Calculated properties

| crystal | space group | system | method | remark | diffusion barrier along [001] without ZPE correction [eV] | ZPE-corrected migration barrier in the [001] direction (ZPE from r2SCAN) [eV] |
|---|---|---|---|---|---|---|
| tantalum nitride | P-62m, hexagonal | diffusion of interstitial carbon, at rest C takes a site of N and pushes that atom out | RPBE on rescaled r2SCAN geometries | not checked against measurements; the lowest interstitial has a host atom off its site, which may take a high barrier to reach; in the undisturbed crystal it would dissolve less, bind to vacancies much more strongly and perhaps move faster; a lower path may have been missed; reaching this path from the most stable site may cost more | 4.38 | 4.38 |